formula, space group, system, functional, remark, smallest-magnitude principal value of the ⁶⁷Zn hyperfine tensor [MHz], ⁶⁷Zn principal hyperfine coupling constant (intermediate in magnitude) [MHz], largest-magnitude principal value of the ⁶⁷Zn hyperfine tensor [MHz]
InGaZnO4, P2/m, "Se on O's site, Ga and Zn ordered in rows, charge +1, spin 1/2, on the O site with 2 Ga and 2 Zn at a mean 2.03 Å, about Cs symmetry, nucleus: Zn with 4 O at 1.90 to 2.03 Å and 1 Se at 2.51 Å, 2.51 Å from the atom with the most spin", HSE06, this charge is never the stable one; the isotropic part lacks core polarization, -13.2, -28.5, -29.9
B4 ZnO, -, "zinc vacancy paired with fluorine at the oxygen position, charge +1, spin 1, about Cs symmetry, nucleus: Zn with 4 O at 1.94 to 2.01 Å, 2.01 Å from the atom with the most spin, mean of 2 alike, the higher in isotropic coupling's size of 2 such", HSE06, the isotropic part lacks core polarization, -8.30, -8.94, -11.4
c-Si, -, "substitutional zinc paired with substitutional indium, charge 0, spin 1/2, about Cs symmetry, nucleus: Zn with 3 Si at 2.32 to 2.38 Å and 1 In at 2.89 Å, part of the defect, 2.38 Å from the atom with the most spin", HSE06, the cell is far too small for this state; the isotropic part lacks core polarization, 1.33, -20.2, -24.0